Task: estimate the LAK result for beta-Si3N4 (P63/m, No. 176).
Answer: conduction-band effective mass 0.50 m_e
In experiments on Si3N4 (amorphous), the electron mass is 0.5 m_e (film, approximate value).